First-principles data

r2SCAN predicts that Mg₃Rh₂Pt intermetallic in #65 has a states at Fermi level with spin-orbit coupling of 0.38 per eV per atom and a cohesive energy with spin-orbit coupling of 4.09 eV/atom.
r²SCAN+rVV10 gives La₂TeS in #166 a states at Fermi level with spin-orbit coupling of 0.30 per eV per atom.
r2SCAN predicts that the palladium telluride Pd₇Te₃ in #12 has a states at Fermi level with spin-orbit coupling of 0.58 per eV per atom.
r2SCAN gives HfZr₄Zn₃ intermetallic in #123 a states at Fermi level with spin-orbit coupling of 0.68 per eV per atom and a cohesive energy with spin-orbit coupling of 4.32 eV/atom.
r2SCAN predicts that La₂PtAu₂ intermetallic in #12 has a states at Fermi level with spin-orbit coupling of 0.54 per eV per atom.
r2SCAN predicts that YPd4Sn3 in Pm has a states at Fermi level with spin-orbit coupling of 0.37 per eV per atom.
r2SCAN predicts that the lanthanum gold germanide LaAu₂Ge in #194 has a states at Fermi level with spin-orbit coupling of 0.56 per eV per atom.
r2SCAN predicts that Ba10Ta10O21N9 in Pmmm has a states at Fermi level with spin-orbit coupling of 0.07 per eV per atom.
r2SCAN predicts that Pr2Sm3NpN6 in C2/m (remark: 4f levels left out) has a states at Fermi level with spin-orbit coupling of 0.17 per eV per atom.
r2SCAN gives La₃Au₄Al₄ intermetallic in #71 a states at Fermi level with spin-orbit coupling of 0.63 per eV per atom.
r²SCAN+rVV10 gives Ga₄HgSb₄Te in #160 a states at Fermi level with spin-orbit coupling of 0.002 per eV per atom.
r2SCAN gives Hf3Rh4Ag in R-3m a states at Fermi level with spin-orbit coupling of 0.60 per eV per atom.
r2SCAN predicts that the hafnium aluminum boride Hf₃AlB₈ in #191 has a states at Fermi level with spin-orbit coupling of 0.13 per eV per atom and a cohesive energy with spin-orbit coupling of 6.70 eV/atom.
r2SCAN predicts that the barium palladium telluride BaPd₃Te₂ in #12 has a states at Fermi level with spin-orbit coupling of 0.48 per eV per atom.
r2SCAN predicts that Sr₃Au₈Al₃ intermetallic in #12 has a states at Fermi level with spin-orbit coupling of 0.36 per eV per atom.
r2SCAN gives Nb7Pt in R-3m a states at Fermi level with spin-orbit coupling of 0.58 per eV per atom and a cohesive energy with spin-orbit coupling of 6.43 eV/atom.
r2SCAN predicts that the hafnium titanium nickel silicide Hf₂TiNi₄Si₄ in #71 has a states at Fermi level with spin-orbit coupling of 0.21 per eV per atom and a cohesive energy with spin-orbit coupling of 5.70 eV/atom.
r2SCAN gives V₂Ni₆Pt intermetallic in #12 a states at Fermi level with spin-orbit coupling of 0.85 per eV per atom and a cohesive energy with spin-orbit coupling of 4.88 eV/atom.
r2SCAN gives La₂AuSn₃ intermetallic in #69 a states at Fermi level with spin-orbit coupling of 0.39 per eV per atom.
r²SCAN+rVV10 predicts that Y6Sn2SbSe3 in C2/m has a states at Fermi level with spin-orbit coupling of 0.22 per eV per atom.
r²SCAN+rVV10 gives the gold tantalum telluride AuTaTe₅ in #63 a states at Fermi level with spin-orbit coupling of 0.28 per eV per atom.
r²SCAN+rVV10 gives Hg₆As₂ICl₂ in #2 a states at Fermi level with spin-orbit coupling of 0.07 per eV per atom.
r2SCAN gives OsAcSiH in #129 a states at Fermi level with spin-orbit coupling of 0.35 per eV per atom.
r2SCAN predicts that Ta5VRu4 in P4/mmm has a states at Fermi level with spin-orbit coupling of 0.54 per eV per atom and a cohesive energy with spin-orbit coupling of 7.02 eV/atom.